First-principles data

According to r²SCAN, Ni substituting for Pt in Y2PtSi3 (P6/mmm) (1 in 4) has a N(E) within ~0.4 eV of EF of 0.325 states/eV per atom. At the PBEsol level, a (110)-cut slab of ZrAuZn2 (~9 Å thick, outermost Zn replaced by Ag) shows a N(E) within ~0.2 eV of EF of 0.625 states/eV per atom. At the HSE06 level, tetragonal HfZrTa2Si2 (I4mm) shows a N(E) within ~0.2 eV of EF of 0.353 states/eV per atom. At the r²SCAN level, Pb on the In site in monoclinic Sc4InSe6 (P21/m) (on 1 of 4 sublattice sites) shows a length of lattice vector a of 3.900 Å, a lattice parameter b of 20.39 Å, a length of lattice vector c of 6.749 Å, a ⟨d⟩ from the doped site to its 6 NNs of 3.100 Å and a per-atom volume change ΔV/V0 of -0.530 %. According to LDA, the orthorhombic Mg2ScSn3(0 1 0) surface (Cmmm) (21.4 Å slab) has a N(E) within ~0.2 eV of EF of 0.464 states/eV per atom. According to PBEsol, rhombohedral IrRhCoNi (R3m) (remark: without LO-TO splitting) has a maximum zone-center phonon frequency (no LO-TO splitting) of 291 cm-1. According to optB88-vdW, Ga substituting for Zn (site 1 of 2) in MgCdZn4O6 (P3) (1 in 12) has a calculated widest DOS gap near the Fermi level EF of 0.939 eV and a calculated highest occupied to lowest unoccupied eigenvalue gap of 0.000 eV. At the r²SCAN level, S substituting for Se (site 1 of 2) in MgScSe2 (R3m) (1 in 14) shows an energy of substitution of -0.4 eV. According to OFR2, monoclinic Hf5Te4Se4 (C2/m) has a calculated Eg of 0.0 eV. At the HSE06 level, the (110) surface of ScHfIr2 (P4/mmm) (6.6 Å film) shows a work function φ of 4.3 eV. At the PBEsol level, the tysonite-type bismuth trifluoride(0001) surface (10.7 Å slab) shows a γ_surf of 0.3 J m-2. According to r²SCAN, orthorhombic BaNiSi (Cmce) has a length of lattice vector a of 10.25 Å, a lattice parameter b of 7.549 Å, a length of lattice vector c of 7.540 Å, a density of 5.104 g/cm³, a mean nearest-neighbour distance of 2.606 Å and a minimum interatomic distance of 2.207 Å.